Computed values

According to r2SCAN, a neutral Bi-on-In antisite (Bi_In) (next to 4 Ag, 3 Bi and 8 In) in Ag2In3Bi (Fmm2, orthorhombic) (36-atom cell, chemical potentials of the pure elements) has a formation energy E_f of 0.43 eV. According to SevenNet-0 (machine-learned potential), a neutral O interstitial in Ti5Sn3O (P63/mcm) (36-atom cell, from the pure elements) has a formation energy E_f of -2.79 eV. At the SevenNet-l3i5 (machine-learned potential) level, a neutral Ge interstitial (Ge_i) in Sc2Ge2Te5 (R3m, rhombohedral) (36-atom cell, chemical potentials of the pure elements) (remark: doubtful: it includes the strain energy of another functional's geometry) shows a formation energy E_f of 0.84 eV. At the rVV10 level, a neutral Te-on-Sb antisite (Te_Sb) in SbTeI (antimony telluroiodide) (C2/m, monoclinic) (36-atom cell, chemical potentials of the pure elements) (remark: doubtful) shows a formation energy E_f of 0.95 eV. According to PET-OMat-S (machine-learned potential), a neutral Sn-on-Si antisite (Sn_Si) (site 2 of 3) in ordered Sn0.25Si0.75 (C2/m, monoclinic) (32-atom cell, Si-rich growth conditions) has a formation energy E_f of -0.36 eV. At the MACE-MPA-0 (machine-learned potential) level, a neutral Cu-on-Ru antisite (Cu_Ru) in Ru2NiCu (P4/mmm, tetragonal) (36-atom cell, chemical potentials of the pure elements) shows a formation energy E_f of -0.47 eV. At the r²SCAN+rVV10 level, a neutral Ba-site vacancy (V_Ba) in Ba2CdH6 (I4/mmm, tetragonal) (45-atom cell, chemical potentials of the pure elements) shows a formation energy E_f of 6.36 eV. At the HSE06 level, a neutral Pb-site vacancy (V_Pb) (next to 2 S and 4 Se) in Pb3SnS2Se2 (Cmmm, orthorhombic) (32-atom cell, chemical potentials of the pure elements) (remark: doubtful: it includes the strain energy of another functional's geometry) shows a formation energy E_f of 1.22 eV. According to HSE06, neutral C at an interstitial site (C_i) in Ta7Mo (P-1, triclinic) (32-atom cell, Ta-rich growth conditions) (remark: doubtful: it includes the strain energy of another functional's geometry) has a formation energy E_f of -1.60 eV. According to r2SCAN, a neutral Yb vacancy in YbCoIn5 (P4/mmm) (28-atom cell, from the pure elements) has a formation energy E_f of 2.36 eV. According to r2SCAN, a neutral W vacancy (site 3 of 3) in WSe2 (P-6m2) (36-atom cell, Se-rich) (remark: doubtful: it includes the strain energy of another functional's geometry) has a formation energy E_f of 3.19 eV. At the r²SCAN+SOC level, a neutral Al vacancy (4-fold site) in BaAgAl3 (I4mm) (25-atom cell, from the pure elements) shows a formation energy E_f of 0.94 eV.